Simulation summary

* intermetallic Mg₅Ag₄Cu (P4/mmm), point defect In_Ag (8-fold site), substituted fraction x = 1/16: r2SCAN (remark: doubtful) substitution energy 0.29 eV
* InCdZnNaS₄ (Cm): r2SCAN bulk modulus 48 GPa
* strontium palladium gold silicide (SrPdAuSi₂) (I-4m2): HISS theoretical band gap 0.00 eV
* VSe2 (P63/mmc), sheet, 4 layers: LDA density of states within about 0.2 eV of the Fermi level 0.754 states/eV per atom, spin polarisation near the Fermi level -16.64 %, largest spin moment on one atom 0.730 μB
* magnesium rhodium aluminum silicide (Mg₄Rh₈AlSi₃) (Pm-3m): MS-B86bl density of states within about 0.4 eV of the Fermi level 0.208 states/eV per atom
* zinc zirconium tin oxide (Zn₂ZrSn₃O₁₀) (Cm): PBEsol volume 13.2 Å³ per atom
* mercury bromide (HgBr₂) (P-3m1), neutral point defect Cuᵢ, Br-rich case, periodic cell with 27 atoms: r2SCAN (remark: doubtful: it includes the strain energy of another functional's geometry) formation energy 0.99 eV
* lanthanum nickel phosphide (LaNiP) (P6₃/mmc): r2SCAN density of states within about 0.4 eV of the Fermi level 0.518 states/eV per atom